Relaxed structures from a DFT study of CoCp2 adsorbed on Co/Si-terminated CoSi(100) precovered with 5.1 CH3 per nm²

They can include metastable forms and reference structures, such as a clean host or a free molecule. Learned potentials proposed many of the starting structures, and made any amorphous part.

A slab (C8Co64H24Si64), relaxed in rev-vdW-DF2 with the first 64 atoms held:
160
Lattice="12.4992 0 0 0 12.4992 0 0 0 25" pbc="T T F"
Co 0 2.219 6
Co 6.25 2.219 6
Co 3.125 5.344 6
Co 9.374 5.344 6
Co 0 8.469 6
Co 6.25 8.469 6
Co 3.125 11.594 6
Co 9.374 11.594 6
Si 0.983 0 6.055
Si 7.232 0 6.055
Si 4.107 3.125 6.055
Si 10.357 3.125 6.055
Si 0.983 6.25 6.055
Si 7.232 6.25 6.055
Si 4.107 9.374 6.055
Si 10.357 9.374 6.055
Si 4.687 0.58 6.874
Si 10.937 0.58 6.874
Co 2.468 1.562 6.929
Co 8.718 1.562 6.929
Si 1.562 3.704 6.874
Si 7.812 3.704 6.874
Co 5.593 4.687 6.929
Co 11.842 4.687 6.929
Si 4.687 6.829 6.874
Si 10.937 6.829 6.874
Co 2.468 7.812 6.929
Co 8.718 7.812 6.929
Si 1.562 9.954 6.874
Si 7.812 9.954 6.874
Co 5.593 10.937 6.929
Co 11.842 10.937 6.929
Co 4.687 2.468 8.21
Co 10.937 2.468 8.21
Co 1.562 5.593 8.21
Co 7.812 5.593 8.21
Co 4.687 8.718 8.21
Co 10.937 8.718 8.21
Co 1.562 11.842 8.21
Co 7.812 11.842 8.21
Si 0.58 1.562 8.264
Si 6.829 1.562 8.264
Si 3.704 4.687 8.264
Si 9.954 4.687 8.264
Si 0.58 7.812 8.264
Si 6.829 7.812 8.264
Si 3.704 10.937 8.264
Si 9.954 10.937 8.264
Co 5.344 0 9.139
Co 11.594 0 9.139
Si 3.125 0.983 9.084
Si 9.374 0.983 9.084
Co 2.219 3.125 9.139
Co 8.469 3.125 9.139
Si 0 4.107 9.084
Si 6.25 4.107 9.084
Co 5.344 6.25 9.139
Co 11.594 6.25 9.139
Si 3.125 7.232 9.084
Si 9.374 7.232 9.084
Co 2.219 9.374 9.139
Co 8.469 9.374 9.139
Si 0 10.357 9.084
Si 6.25 10.357 9.084
Co 0.019 2.227 10.414
Co 6.269 2.227 10.414
Co 3.144 5.352 10.414
Co 9.394 5.352 10.414
Co 0.019 8.477 10.414
Co 6.269 8.477 10.414
Co 3.144 11.602 10.414
Co 9.393 11.602 10.414
Si 4.109 3.121 10.485
Si 10.359 3.121 10.485
Si 0.984 6.246 10.485
Si 7.234 6.246 10.485
Si 4.109 9.37 10.485
Si 10.358 9.37 10.485
Si 0.984 12.495 10.485
Si 7.234 12.495 10.485
Si 4.707 0.556 11.319
Si 10.957 0.556 11.319
Co 2.486 1.522 11.349
Co 8.736 1.522 11.349
Si 1.582 3.681 11.319
Si 7.832 3.681 11.319
Co 5.611 4.646 11.349
Co 11.861 4.646 11.349
Si 4.707 6.805 11.319
Si 10.957 6.805 11.319
Co 2.486 7.771 11.349
Co 8.736 7.771 11.349
Si 1.582 9.93 11.319
Si 7.832 9.93 11.319
Co 5.611 10.896 11.349
Co 11.861 10.896 11.349
Co 4.717 2.483 12.562
Co 10.967 2.483 12.562
Co 1.593 5.608 12.562
Co 7.842 5.607 12.562
Co 4.717 8.732 12.562
Co 10.967 8.733 12.562
Co 1.592 11.857 12.562
Co 7.842 11.857 12.562
Si 0.565 1.561 12.79
Si 6.815 1.561 12.79
Si 3.69 4.686 12.79
Si 9.94 4.685 12.79
Si 0.566 7.81 12.79
Si 6.815 7.81 12.79
Si 3.69 10.935 12.79
Si 9.94 10.935 12.79
Co 2.235 3.058 13.42
Co 8.485 3.058 13.42
Co 5.359 6.183 13.42
Co 11.609 6.183 13.42
Co 2.235 9.308 13.42
Co 8.484 9.307 13.42
Co 5.359 12.433 13.42
Co 11.609 12.432 13.42
Si 3.255 0.929 13.584
Si 9.504 0.928 13.585
Si 0.129 4.053 13.585
Si 6.379 4.053 13.585
Si 3.254 7.178 13.585
Si 9.504 7.178 13.585
Si 0.129 10.303 13.585
Si 6.379 10.302 13.585
H 2.204 2.735 15.218
H 8.453 2.737 15.216
H 5.328 5.862 15.215
H 11.577 5.861 15.216
H 2.204 8.987 15.215
H 8.453 8.986 15.215
H 5.327 12.111 15.215
H 11.578 12.112 15.216
C 2.616 1.657 15.259
C 8.866 1.658 15.258
C 5.741 4.783 15.258
C 11.99 4.782 15.258
C 2.616 7.908 15.258
C 8.865 7.907 15.258
C 5.74 11.032 15.258
C 11.991 11.033 15.258
H 1.798 1.073 15.703
H 8.047 1.074 15.702
H 4.923 4.199 15.703
H 11.172 4.198 15.703
H 1.798 7.325 15.703
H 8.046 7.324 15.702
H 4.922 10.447 15.702
H 11.173 10.449 15.703
H 3.47 1.73 15.949
H 9.719 1.732 15.949
H 0.344 4.857 15.948
H 6.594 4.858 15.949
H 3.47 7.983 15.948
H 9.718 7.981 15.949
H 0.345 11.107 15.949
H 6.593 11.106 15.949

A slab (C8Co64H24Si64), relaxed in rev-vdW-DF2 with the first 64 atoms held:
160
Lattice="12.4992 0 0 0 12.4992 0 0 0 25" pbc="T T F"
Co 0 2.219 6
Co 6.25 2.219 6
Co 3.125 5.344 6
Co 9.374 5.344 6
Co 0 8.469 6
Co 6.25 8.469 6
Co 3.125 11.594 6
Co 9.374 11.594 6
Si 0.983 0 6.055
Si 7.232 0 6.055
Si 4.107 3.125 6.055
Si 10.357 3.125 6.055
Si 0.983 6.25 6.055
Si 7.232 6.25 6.055
Si 4.107 9.374 6.055
Si 10.357 9.374 6.055
Si 4.687 0.58 6.874
Si 10.937 0.58 6.874
Co 2.468 1.562 6.929
Co 8.718 1.562 6.929
Si 1.562 3.704 6.874
Si 7.812 3.704 6.874
Co 5.593 4.687 6.929
Co 11.842 4.687 6.929
Si 4.687 6.829 6.874
Si 10.937 6.829 6.874
Co 2.468 7.812 6.929
Co 8.718 7.812 6.929
Si 1.562 9.954 6.874
Si 7.812 9.954 6.874
Co 5.593 10.937 6.929
Co 11.842 10.937 6.929
Co 4.687 2.468 8.21
Co 10.937 2.468 8.21
Co 1.562 5.593 8.21
Co 7.812 5.593 8.21
Co 4.687 8.718 8.21
Co 10.937 8.718 8.21
Co 1.562 11.842 8.21
Co 7.812 11.842 8.21
Si 0.58 1.562 8.264
Si 6.829 1.562 8.264
Si 3.704 4.687 8.264
Si 9.954 4.687 8.264
Si 0.58 7.812 8.264
Si 6.829 7.812 8.264
Si 3.704 10.937 8.264
Si 9.954 10.937 8.264
Co 5.344 0 9.139
Co 11.594 0 9.139
Si 3.125 0.983 9.084
Si 9.374 0.983 9.084
Co 2.219 3.125 9.139
Co 8.469 3.125 9.139
Si 0 4.107 9.084
Si 6.25 4.107 9.084
Co 5.344 6.25 9.139
Co 11.594 6.25 9.139
Si 3.125 7.232 9.084
Si 9.374 7.232 9.084
Co 2.219 9.374 9.139
Co 8.469 9.374 9.139
Si 0 10.357 9.084
Si 6.25 10.357 9.084
Co 0.018 2.226 10.415
Co 6.271 2.223 10.414
Co 3.144 5.35 10.414
Co 9.392 5.352 10.414
Co 0.013 8.479 10.414
Co 6.267 8.476 10.416
Co 3.141 11.597 10.421
Co 9.397 11.604 10.412
Si 4.11 3.12 10.482
Si 10.357 3.12 10.48
Si 0.985 6.245 10.482
Si 7.232 6.247 10.484
Si 4.11 9.371 10.487
Si 10.354 9.376 10.491
Si 0.987 12.496 10.484
Si 7.237 12.488 10.492
Si 4.709 0.553 11.318
Si 10.952 0.554 11.324
Co 2.487 1.518 11.348
Si 1.582 3.676 11.318
Si 7.831 3.678 11.316
Co 5.609 4.647 11.348
Co 11.857 4.644 11.348
Si 4.703 6.807 11.319
Si 10.954 6.806 11.316
Co 2.481 7.779 11.349
Si 1.576 9.936 11.322
Si 7.839 9.932 11.32
Co 11.845 10.933 11.321
Co 8.739 1.512 11.358
Co 8.738 7.769 11.352
Co 5.62 10.896 11.351
Co 4.717 2.481 12.558
Co 10.966 2.463 12.55
Co 1.587 5.601 12.559
Co 7.836 5.606 12.56
Co 4.708 8.736 12.569
Co 10.964 8.736 12.577
Co 7.871 11.847 12.576
Co 1.596 11.868 12.582
Si 0.564 1.546 12.781
Si 6.815 1.556 12.785
Si 3.684 4.681 12.785
Si 9.934 4.686 12.786
Si 0.571 7.784 12.774
Si 6.806 7.802 12.785
Si 3.695 10.925 12.786
Si 9.98 10.926 12.897
Co 2.228 3.05 13.424
Co 8.484 3.058 13.412
Co 5.349 6.181 13.423
Co 11.604 6.18 13.417
Co 8.477 9.3 13.414
Co 5.362 12.428 13.421
Co 2.195 9.318 13.45
Si 0.09 10.297 13.463
Co 11.647 12.377 13.546
Si 3.26 0.93 13.588
Si 9.522 0.925 13.598
Si 0.12 4.041 13.581
Si 6.375 4.051 13.578
Si 3.244 7.178 13.58
Si 9.499 7.171 13.589
Si 6.383 10.302 13.588
C 8.832 1.647 15.247
H 8.407 2.719 15.194
H 2.213 2.755 15.211
H 5.316 5.852 15.215
H 11.571 5.857 15.21
H 8.47 8.988 15.213
H 5.332 12.116 15.214
C 2.655 1.685 15.259
C 5.735 4.775 15.254
C 11.978 4.776 15.251
C 2.602 7.892 15.261
C 8.88 7.908 15.263
H 2.163 8.957 15.252
C 5.75 11.038 15.26
C 11.747 0.11 15.527
H 1.868 1.097 15.75
H 8.006 1.052 15.661
H 4.922 4.186 15.702
H 11.158 4.195 15.696
H 1.804 7.278 15.702
H 8.065 7.33 15.722
H 4.936 10.454 15.713
H 11.771 1.183 15.775
H 3.53 1.794 15.915
H 0.332 4.846 15.943
H 6.59 4.853 15.942
H 3.461 7.968 15.945
H 9.739 7.992 15.945
H 6.605 11.118 15.946
H 0.177 12.14 15.887
H 9.653 1.729 15.972
H 10.901 12.138 16.051

A slab (C8Co64H24Si64), relaxed in rev-vdW-DF2 with the first 64 atoms held:
160
Lattice="12.4992 0 0 0 12.4992 0 0 0 25" pbc="T T F"
Co 0 2.219 6
Co 6.25 2.219 6
Co 3.125 5.344 6
Co 9.374 5.344 6
Co 0 8.469 6
Co 6.25 8.469 6
Co 3.125 11.594 6
Co 9.374 11.594 6
Si 0.983 0 6.055
Si 7.232 0 6.055
Si 4.107 3.125 6.055
Si 10.357 3.125 6.055
Si 0.983 6.25 6.055
Si 7.232 6.25 6.055
Si 4.107 9.374 6.055
Si 10.357 9.374 6.055
Si 4.687 0.58 6.874
Si 10.937 0.58 6.874
Co 2.468 1.562 6.929
Co 8.718 1.562 6.929
Si 1.562 3.704 6.874
Si 7.812 3.704 6.874
Co 5.593 4.687 6.929
Co 11.842 4.687 6.929
Si 4.687 6.829 6.874
Si 10.937 6.829 6.874
Co 2.468 7.812 6.929
Co 8.718 7.812 6.929
Si 1.562 9.954 6.874
Si 7.812 9.954 6.874
Co 5.593 10.937 6.929
Co 11.842 10.937 6.929
Co 4.687 2.468 8.21
Co 10.937 2.468 8.21
Co 1.562 5.593 8.21
Co 7.812 5.593 8.21
Co 4.687 8.718 8.21
Co 10.937 8.718 8.21
Co 1.562 11.842 8.21
Co 7.812 11.842 8.21
Si 0.58 1.562 8.264
Si 6.829 1.562 8.264
Si 3.704 4.687 8.264
Si 9.954 4.687 8.264
Si 0.58 7.812 8.264
Si 6.829 7.812 8.264
Si 3.704 10.937 8.264
Si 9.954 10.937 8.264
Co 5.344 0 9.139
Co 11.594 0 9.139
Si 3.125 0.983 9.084
Si 9.374 0.983 9.084
Co 2.219 3.125 9.139
Co 8.469 3.125 9.139
Si 0 4.107 9.084
Si 6.25 4.107 9.084
Co 5.344 6.25 9.139
Co 11.594 6.25 9.139
Si 3.125 7.232 9.084
Si 9.374 7.232 9.084
Co 2.219 9.374 9.139
Co 8.469 9.374 9.139
Si 0 10.357 9.084
Si 6.25 10.357 9.084
Co 0.019 2.228 10.414
Co 6.271 2.228 10.414
Co 3.143 5.353 10.411
Co 9.395 5.354 10.413
Co 0.019 8.474 10.414
Co 6.263 8.478 10.418
Co 3.145 11.602 10.415
Co 9.394 11.601 10.414
Si 0.984 0 10.486
Si 4.109 3.123 10.483
Si 10.358 3.12 10.483
Si 0.982 6.248 10.484
Si 7.232 6.247 10.484
Si 4.106 9.364 10.501
Si 10.358 9.368 10.485
Si 7.234 12.494 10.485
Si 4.712 0.56 11.319
Si 10.957 0.555 11.318
Co 2.489 1.523 11.348
Co 8.738 1.521 11.348
Si 1.583 3.679 11.315
Si 7.834 3.68 11.318
Co 5.612 4.647 11.344
Co 11.855 4.646 11.347
Si 4.698 6.808 11.327
Si 10.961 6.806 11.321
Co 8.736 7.772 11.348
Si 1.572 9.939 11.291
Si 7.831 9.931 11.32
Co 11.86 10.895 11.346
Co 2.486 7.76 11.354
Co 5.611 10.895 11.352
Co 1.583 5.596 12.547
Co 4.721 2.493 12.56
Co 10.967 2.482 12.561
Co 7.847 5.607 12.557
Co 4.711 8.729 12.592
Co 10.969 8.729 12.562
Co 1.599 11.865 12.564
Co 7.843 11.857 12.561
Si 0.567 1.569 12.791
Si 6.818 1.566 12.787
Si 3.687 4.711 12.787
Si 9.941 4.683 12.789
Si 0.578 7.807 12.82
Si 6.818 7.815 12.786
Si 9.94 10.934 12.793
Si 3.707 10.957 12.802
Co 2.235 9.343 13.333
Co 2.239 3.066 13.419
Co 8.487 3.057 13.421
Co 5.382 6.182 13.406
Co 11.608 6.182 13.424
Co 8.485 9.308 13.423
Co 5.368 12.441 13.422
Co 11.616 12.433 13.418
Si 3.262 0.939 13.581
Si 9.506 0.925 13.584
Si 0.13 4.053 13.586
Si 6.382 4.054 13.581
Si 9.502 7.176 13.582
Si 0.132 10.298 13.565
Si 6.377 10.305 13.596
Si 3.263 7.195 13.675
H 2.202 2.745 15.211
H 8.45 2.733 15.214
H 5.354 5.874 15.206
H 11.573 5.861 15.218
H 8.448 8.982 15.217
C 12.014 11.025 15.249
H 5.341 12.126 15.223
H 11.605 12.106 15.213
C 2.619 1.667 15.253
C 8.867 1.656 15.257
C 5.75 4.79 15.254
C 11.99 4.783 15.259
C 8.864 7.904 15.257
C 5.761 11.051 15.271
C 2.745 7.137 15.529
H 1.805 1.079 15.7
H 8.053 1.069 15.705
H 4.925 4.218 15.702
H 11.175 4.196 15.705
H 8.05 7.317 15.704
H 1.754 7.58 15.718
H 11.2 10.44 15.701
H 4.951 10.465 15.729
H 3.473 1.744 15.943
H 9.722 1.734 15.945
H 0.344 4.863 15.949
H 6.604 4.856 15.944
H 2.713 6.082 15.852
H 9.719 7.98 15.946
H 0.375 11.094 15.931
H 6.621 11.135 15.952
H 3.497 7.669 16.133

A slab (C8Co64H24Si64), relaxed in rev-vdW-DF2 with the first 64 atoms held:
160
Lattice="12.4992 0 0 0 12.4992 0 0 0 25" pbc="T T F"
Co 0 2.219 6
Co 6.25 2.219 6
Co 3.125 5.344 6
Co 9.374 5.344 6
Co 0 8.469 6
Co 6.25 8.469 6
Co 3.125 11.594 6
Co 9.374 11.594 6
Si 0.983 0 6.055
Si 7.232 0 6.055
Si 4.107 3.125 6.055
Si 10.357 3.125 6.055
Si 0.983 6.25 6.055
Si 7.232 6.25 6.055
Si 4.107 9.374 6.055
Si 10.357 9.374 6.055
Si 4.687 0.58 6.874
Si 10.937 0.58 6.874
Co 2.468 1.562 6.929
Co 8.718 1.562 6.929
Si 1.562 3.704 6.874
Si 7.812 3.704 6.874
Co 5.593 4.687 6.929
Co 11.842 4.687 6.929
Si 4.687 6.829 6.874
Si 10.937 6.829 6.874
Co 2.468 7.812 6.929
Co 8.718 7.812 6.929
Si 1.562 9.954 6.874
Si 7.812 9.954 6.874
Co 5.593 10.937 6.929
Co 11.842 10.937 6.929
Co 4.687 2.468 8.21
Co 10.937 2.468 8.21
Co 1.562 5.593 8.21
Co 7.812 5.593 8.21
Co 4.687 8.718 8.21
Co 10.937 8.718 8.21
Co 1.562 11.842 8.21
Co 7.812 11.842 8.21
Si 0.58 1.562 8.264
Si 6.829 1.562 8.264
Si 3.704 4.687 8.264
Si 9.954 4.687 8.264
Si 0.58 7.812 8.264
Si 6.829 7.812 8.264
Si 3.704 10.937 8.264
Si 9.954 10.937 8.264
Co 5.344 0 9.139
Co 11.594 0 9.139
Si 3.125 0.983 9.084
Si 9.374 0.983 9.084
Co 2.219 3.125 9.139
Co 8.469 3.125 9.139
Si 0 4.107 9.084
Si 6.25 4.107 9.084
Co 5.344 6.25 9.139
Co 11.594 6.25 9.139
Si 3.125 7.232 9.084
Si 9.374 7.232 9.084
Co 2.219 9.374 9.139
Co 8.469 9.374 9.139
Si 0 10.357 9.084
Si 6.25 10.357 9.084
Co 0.019 2.226 10.414
Co 6.267 2.227 10.414
Co 3.142 5.351 10.416
Co 9.387 5.354 10.414
Co 0.016 8.472 10.421
Co 6.272 8.479 10.412
Co 3.146 11.598 10.414
Co 9.393 11.601 10.415
Si 4.107 3.122 10.484
Si 10.359 3.121 10.482
Si 0.985 6.246 10.487
Si 7.229 6.251 10.491
Si 4.112 9.363 10.492
Si 10.361 9.371 10.484
Si 0.985 12.494 10.482
Si 7.232 12.494 10.48
Si 4.706 0.553 11.315
Si 10.956 0.551 11.318
Co 2.484 1.523 11.348
Co 8.732 1.519 11.347
Si 1.578 3.682 11.319
Si 7.829 3.681 11.316
Co 11.855 4.654 11.349
Si 4.714 6.807 11.32
Si 10.95 6.811 11.322
Co 8.72 7.809 11.321
Si 1.584 9.928 11.318
Si 7.827 9.928 11.324
Co 11.861 10.893 11.348
Co 5.613 4.644 11.352
Co 2.495 7.771 11.351
Co 5.613 10.886 11.358
Co 4.711 2.481 12.559
Co 10.961 2.476 12.559
Co 1.583 5.611 12.569
Co 7.839 5.611 12.577
Co 4.746 8.722 12.576
Co 10.97 8.743 12.582
Co 7.841 11.837 12.55
Co 1.592 11.855 12.558
Si 0.559 1.556 12.785
Si 6.809 1.561 12.786
Si 3.681 4.677 12.785
Si 9.945 4.659 12.774
Si 0.57 7.799 12.785
Si 3.689 10.93 12.786
Si 9.938 10.921 12.781
Si 6.855 7.801 12.897
Co 2.224 3.057 13.423
Co 8.479 3.056 13.417
Co 5.352 6.176 13.413
Co 2.236 9.303 13.422
Co 5.359 12.432 13.412
Co 11.603 12.425 13.424
Co 11.569 6.193 13.451
Si 9.464 7.172 13.463
Co 8.522 9.253 13.545
Si 3.25 0.925 13.578
Si 9.494 0.916 13.581
Si 6.373 4.046 13.589
Si 0.119 4.054 13.58
Si 3.258 7.177 13.588
Si 0.135 10.305 13.588
Si 6.396 10.299 13.598
H 2.19 2.727 15.214
H 8.444 2.732 15.21
H 5.345 5.864 15.212
H 2.208 8.993 15.214
C 5.706 11.02 15.248
H 5.282 12.093 15.194
H 11.586 12.129 15.211
C 2.61 1.65 15.253
C 8.852 1.651 15.251
C 5.754 4.784 15.263
C 11.976 4.767 15.261
H 11.536 5.833 15.252
C 2.626 7.915 15.259
C 12.028 11.059 15.259
C 8.621 9.484 15.527
H 1.797 1.061 15.701
H 8.031 1.07 15.696
H 4.939 4.206 15.722
H 11.178 4.154 15.703
H 1.814 7.331 15.713
H 4.878 10.425 15.66
H 11.241 10.471 15.749
H 8.646 10.558 15.773
H 3.464 1.728 15.942
H 9.704 1.721 15.944
H 0.336 4.845 15.945
H 6.613 4.867 15.945
H 3.482 7.997 15.945
H 9.55 9.015 15.887
H 0.404 11.167 15.916
H 6.526 11.102 15.974
H 7.775 9.014 16.052

A slab (C18Co65H34Si64), relaxed in rev-vdW-DF2 with the first 64 atoms held:
181
Lattice="12.4992 0 0 0 12.4992 0 0 0 27.5" pbc="T T F"
Co 0 2.219 6
Co 6.25 2.219 6
Co 3.125 5.344 6
Co 9.374 5.344 6
Co 0 8.469 6
Co 6.25 8.469 6
Co 3.125 11.594 6
Co 9.374 11.594 6
Si 0.983 0 6.055
Si 7.232 0 6.055
Si 4.107 3.125 6.055
Si 10.357 3.125 6.055
Si 0.983 6.25 6.055
Si 7.232 6.25 6.055
Si 4.107 9.374 6.055
Si 10.357 9.374 6.055
Si 4.687 0.58 6.874
Si 10.937 0.58 6.874
Co 2.468 1.562 6.929
Co 8.718 1.562 6.929
Si 1.562 3.704 6.874
Si 7.812 3.704 6.874
Co 5.593 4.687 6.929
Co 11.842 4.687 6.929
Si 4.687 6.829 6.874
Si 10.937 6.829 6.874
Co 2.468 7.812 6.929
Co 8.718 7.812 6.929
Si 1.562 9.954 6.874
Si 7.812 9.954 6.874
Co 5.593 10.937 6.929
Co 11.842 10.937 6.929
Co 4.687 2.468 8.21
Co 10.937 2.468 8.21
Co 1.562 5.593 8.21
Co 7.812 5.593 8.21
Co 4.687 8.718 8.21
Co 10.937 8.718 8.21
Co 1.562 11.842 8.21
Co 7.812 11.842 8.21
Si 0.58 1.562 8.264
Si 6.829 1.562 8.264
Si 3.704 4.687 8.264
Si 9.954 4.687 8.264
Si 0.58 7.812 8.264
Si 6.829 7.812 8.264
Si 3.704 10.937 8.264
Si 9.954 10.937 8.264
Co 5.344 0 9.138
Co 11.594 0 9.138
Si 3.125 0.983 9.084
Si 9.374 0.983 9.084
Co 2.219 3.125 9.138
Co 8.469 3.125 9.138
Si 0 4.107 9.084
Si 6.25 4.107 9.084
Co 5.344 6.25 9.138
Co 11.594 6.25 9.138
Si 3.125 7.232 9.084
Si 9.374 7.232 9.084
Co 2.219 9.374 9.138
Co 8.469 9.374 9.138
Si 0 10.357 9.084
Si 6.25 10.357 9.084
Co 6.276 2.231 10.427
Co 12.498 2.231 10.423
Co 3.137 5.34 10.421
Co 9.394 5.343 10.421
Co 0.021 8.471 10.41
Co 6.269 8.468 10.406
Co 3.146 11.608 10.412
Co 9.396 11.616 10.405
Si 0.984 0.004 10.48
Si 7.231 0.018 10.484
Si 4.112 3.114 10.491
Si 10.346 3.112 10.524
Si 0.988 6.242 10.482
Si 7.236 6.234 10.486
Si 4.11 9.371 10.469
Si 10.36 9.372 10.464
Si 4.715 0.563 11.323
Si 10.95 0.566 11.324
Si 1.57 3.686 11.326
Si 7.832 3.678 11.347
Co 11.846 4.68 11.342
Si 4.704 6.803 11.304
Si 10.955 6.805 11.317
Co 2.488 7.769 11.334
Co 8.737 7.76 11.343
Si 1.587 9.929 11.306
Si 7.824 9.919 11.294
Co 5.595 10.898 11.336
Co 11.865 10.892 11.329
Co 2.482 1.534 11.352
Co 8.72 1.542 11.42
Co 5.62 4.642 11.353
Co 4.715 8.729 12.539
Co 10.966 8.717 12.531
Co 7.818 11.818 12.52
Co 1.595 11.853 12.55
Co 4.724 2.483 12.583
Co 1.592 5.622 12.588
Co 7.861 5.6 12.575
Co 10.941 2.466 12.651
Si 9.942 10.925 12.733
Si 0.571 1.539 12.785
Si 3.688 4.672 12.768
Si 9.984 4.696 12.838
Si 0.571 7.807 12.765
Si 6.811 7.812 12.781
Si 3.684 10.931 12.772
Si 6.832 1.553 12.883
Co 5.348 6.194 13.406
Co 2.236 9.298 13.411
Co 8.484 9.309 13.392
Co 5.348 12.427 13.424
Co 11.636 12.409 13.388
Co 2.195 3.071 13.457
Si 0.081 4.056 13.487
Co 11.649 6.165 13.548
Si 9.475 0.805 13.649
Si 3.242 0.928 13.578
Co 8.472 3.104 13.555
Si 6.351 4.074 13.604
Si 3.25 7.186 13.568
Si 9.509 7.197 13.578
Si 0.132 10.279 13.563
Si 6.364 10.285 13.559
H 9.276 2.802 15.021
H 5.176 5.914 15.143
C 5.617 4.841 15.224
C 2.742 7.996 15.25
C 8.84 7.971 15.227
H 2.28 9.059 15.196
H 8.443 9.059 15.158
C 5.696 10.971 15.243
C 12.011 11 15.247
H 5.301 12.057 15.22
H 11.613 12.08 15.192
C 2.606 1.641 15.267
H 2.168 2.707 15.257
C 8.915 0.244 15.414
H 7.83 0.37 15.53
H 9.747 5.391 15.548
C 11.969 6.678 15.466
H 9.14 11.67 15.502
C 8.578 3.487 15.647
H 4.782 4.253 15.631
H 12.078 7.771 15.558
H 4.857 10.384 15.643
H 1.811 1.023 15.71
H 7.999 7.411 15.66
H 11.192 10.424 15.701
H 0.411 6.208 15.791
H 2.003 7.426 15.825
H 3.666 8.135 15.83
H 3.469 1.716 15.947
H 9.672 8.055 15.942
H 0.374 11.066 15.929
H 6.407 4.968 15.972
H 6.527 11.007 15.963
C 9.076 4.758 16.12
H 9.434 0.786 16.215
H 11.596 1.732 16.231
H 11.184 6.367 16.172
H 12.287 4.287 16.721
H 7.442 1.932 16.833
C 7.881 2.924 16.789
C 11.411 2.271 17.161
C 11.775 3.625 17.416
C 8.525 5.054 17.404
Co 9.738 3.447 17.517
C 7.787 3.903 17.826
H 8.673 5.973 17.967
C 10.676 1.802 18.296
H 10.222 0.819 18.398
C 11.316 3.977 18.732
H 7.259 3.784 18.769
H 11.43 4.95 19.202
C 10.642 2.848 19.278
H 10.152 2.797 20.247
